Simulation summary

At the DFT-r2SCAN level, Ca2CrO4 (I4/mmm) shows a lowest optical phonon frequency at Γ (imaginary shown as negative) of 149.9 cm^-1. According to DFT-PBEsol, hexagonal N1 Zr1 (P-62m) (-1.2% biaxial strain parallel to (0001)) has a lowest optical phonon frequency at Γ (imaginary shown as negative) of 150.9 cm^-1. At the DFT-PBEsol level, Ga2Al5As4Sb3 (R3m) shows a lowest optical phonon frequency at Γ (imaginary shown as negative) of 30.76 cm^-1. According to PET-OMAD-S (machine-learned potential), Al5PAsSb3 (Imm2) has a lowest optical phonon frequency at Γ (imaginary shown as negative) of 53.45 cm^-1, an average lattice thermal conductivity at room temperature of 18.79 W/mK and an average lattice thermal conductivity of the isotopically pure crystal at room temperature of 18.97 W/mK.